Computed values

Se(SiMe3)2 adsorbed on α-cristobalite SiO2(101) with 4.9 single silanols per nm², coverage 0.61 per nm², intact
functional: rev-vdW-DF2//r2SCAN+rVV10
remark: the same calculation in r2SCAN+rVV10 missed its lab check
energy of adsorption, negative when adsorption is favorable: -0.77 eV

GeCl4 adsorbed on Si(100)-(2×1), with one OH and one H on each dimer, and every OH on the same side of the row, coverage 0.85 per nm², intact
functional: RPBE-D3//r2SCAN+rVV10
remark: not checked against measurements; the clean slab may have lower forms; at best metastable, as a reacted form is lower in r2SCAN+rVV10
energy of adsorption, negative when adsorption is favorable: -0.38 eV